{"formula": "Mg2AgGaTe4", "sg": "I-42m", "case": "+4.5% uniaxial strain along [001]", "xc": "DFT-HSE06", "remark": "without LO-TO splitting", "highest optical phonon frequency at Γ [cm-1]": 261}
{"formula": "C1 N2 V3", "sg": "#46", "xc": "SCAN", "D(E) averaged from about 0.4 eV below to about 0.4 eV above E_F [states/eV per atom]": 0.281}
{"formula": "ScBr2I", "sg": "C2/m", "xc": "PET-OMat-S+D3(BJ) (machine-learned potential)", "Hill shear modulus [GPa]": 7.77, "isotropic Young's modulus in the Voigt–Reuss–Hill (VRH) scheme [GPa]": 20.02, "isotropic Poisson ratio (VRH)": 0.288}
{"formula": "Cd2NF", "sg": "I41/amd", "xc": "DFT-r2SCAN", "D(E) averaged from about 0.2 eV below to about 0.2 eV above E_F [states/eV per atom]": 0.088}
{"formula": "Al3 Co2 Ta1", "sg": "#65", "xc": "OFR2", "cell volume per atom [Å³ per atom]": 13.3}
{"formula": "Al3 As1 In1 P1 Sb2", "sg": "#8", "xc": "DFT-HSE06", "computed energy gap [eV]": 1.12}
{"formula": "Cu3PtGa4", "sg": "P4/mmm", "xc": "PET-OMat-S (machine-learned potential)", "ΔH_f [eV atom⁻¹]": -0.11}
{"formula": "Sr2CuO3 (distrontium cuprate)", "sg": "#71", "case": "+2% uniaxial strain along [001], other dimensions held", "xc": "PET-MAD-S 1.6 (machine-learned potential)", "remark": "without LO-TO splitting", "highest optical phonon frequency at Γ [cm-1]": 516}
{"formula": "CsInTe2", "sg": "I-4m2", "xc": "DFT-PBEsol", "effective mass of electrons [m_0]": 0.13}
{"formula": "ordered Cs0.75Rb0.25Cl", "sg": "#65", "xc": "WC", "remark": "doubtful: it includes the strain energy of another functional's geometry", "ΔH_f [eV atom⁻¹]": -2.01}
{"formula": "B3P2Sb", "sg": "P3m1", "case": "-0.5% biaxial strain in the (0001) plane", "xc": "DFT-HSE06", "cell volume per atom [Å³ per atom]": 13.5}
{"formula": "MnGe4SSe4", "sg": "R3m", "xc": "DFT-PBEsol", "remark": "not the ground state", "maximum spin magnetic moment on a single atom [μB]": 4.234}
{"formula": "In1 N6 Y5", "sg": "#10", "xc": "vdW-DF2", "effective mass of electrons [m_0]": 0.28}
{"formula": "SrMg5Sb4", "sg": "P-3m1", "xc": "PET-OMat-S+D3(BJ) (machine-learned potential)", "remark": "without LO-TO splitting", "highest optical phonon frequency at Γ [cm-1]": 256}
{"formula": "ordered Mg0.2Zn0.8S", "sg": "#119", "xc": "PET-MAD-S 1.6 (machine-learned potential)", "second-order elastic constant C44 [GPa]": 42.24, "isotropic Poisson ratio (VRH)": 0.313, "longitudinal sound velocity v_l (polycrystalline) [km s⁻¹]": 5.545, "transverse elastic wave velocity in the polycrystal [km s⁻¹]": 2.893, "Debye temperature from elastic constants [K]": 354.1}
{"formula": "Au2Bi2O2SSe", "sg": "P4mm", "xc": "DFT-r2SCAN", "remark": "doubtful: it includes the strain energy of another functional's geometry", "ΔH_f [eV atom⁻¹]": -0.59}
{"formula": "Bi1 Cl6 K2 Li1", "sg": "#146", "xc": "rMS-RPBEl", "ΔH_f [eV atom⁻¹]": -1.50}
{"formula": "Ni1 Pb2 Pt1", "sg": "#164", "xc": "DFT (LDA)", "D(E) averaged from about 0.2 eV below to about 0.2 eV above E_F [states/eV per atom]": 0.456, "average Fermi velocity [10⁵ m/s]": 8.267}
{"formula": "HfTaMo2", "sg": "Fm-3m", "xc": "MGGAC", "D(E) averaged from about 0.2 eV below to about 0.2 eV above E_F [states/eV per atom]": 1.176, "average Fermi velocity [10⁵ m/s]": 5.255}
{"formula": "La2PdCuGe2", "sg": "P-6m2", "case": "+2.4% uniaxial strain along [1-100], other dimensions held", "xc": "DFT-r2SCAN", "remark": "without LO-TO splitting", "highest optical phonon frequency at Γ [cm-1]": 213}
{"formula": "MnSiO3 (manganese metasilicate)", "sg": "#148", "case": "on the lattice of MnGeO3", "xc": "DFT-r2SCAN", "remark": "without LO-TO splitting", "highest optical phonon frequency at Γ [cm-1]": 725}
{"formula": "HgIn4As4S", "sg": "R3m", "xc": "DFT-PBEsol", "remark": "without LO-TO splitting", "highest optical phonon frequency at Γ [cm-1]": 300}
{"formula": "Cu1 F2 Na1", "sg": "#166", "xc": "PBEsol+DMFT", "computed energy gap [eV]": 4.50}
{"formula": "SrGeF6 (strontium hexafluorogermanate)", "sg": "#225", "case": "-1.2% biaxial strain in the (111) plane", "xc": "r2SCAN+SOC", "cell volume per atom [Å³ per atom]": 18.5}
{"formula": "CoAg2SnSe4", "sg": "I-4", "xc": "PBEsol+SOC", "remark": "not the ground state", "D(E) averaged from about 0.2 eV below to about 0.2 eV above E_F [states/eV per atom]": 0.395, "maximum spin magnetic moment on a single atom [μB]": 1.929, "largest magnitude of the atomic orbital moment μ_L [μB]": 0.137}
{"formula": "Ag1 Al4 Ca1 Ge2", "sg": "#166", "xc": "DFT-HSE06", "cell volume per atom [Å³ per atom]": 20.5}
{"formula": "Ag2 Ga1 In1 Te4", "sg": "#82", "xc": "DFT-PBEsol", "lowest q = 0 optical phonon frequency ν_opt (minus sign if imaginary) [cm-1]": 30.68, "orientation-averaged phonon thermal conductivity at 300 K [W m-1 K-1]": 2.519, "300 K lattice thermal conductivity (LTC) transverse to the c axis [W m-1 K-1]": 2.554, "lattice thermal conductivity parallel to c (300 K) [W m-1 K-1]": 2.449, "direction-averaged lattice contribution to the thermal conductivity at 300 K with every element isotopically pure [W m-1 K-1]": 2.530}
{"formula": "Ta5Ru3", "sg": "Cmmm", "xc": "DFT-HSE06", "remark": "without LO-TO splitting", "highest optical phonon frequency at Γ [cm-1]": 231}
{"formula": "O6 Pb1 S1 Sr1", "sg": "#149", "xc": "DFT (LDA)", "B_0 [GPa]": 110}
{"formula": "Cd3 Mg2 Se1 Te4", "sg": "#160", "case": "+1.6% biaxial strain in the (10-10) plane", "xc": "PET-MAD-S 1.6 (machine-learned potential)", "cell volume per atom [Å³ per atom]": 33.8}
{"formula": "TlCdInI5Br", "sg": "P1", "xc": "DFT-PBEsol", "B_0 [GPa]": 16}
{"formula": "Sc2FeRuIn2", "sg": "Amm2", "case": "+3.6% uniaxial strain along [100]", "xc": "DFT-HSE06", "distance from Ru to its farthest first-shell neighbor [Å]": 2.863, "mean transverse strain ε_trans [%]": -1.001}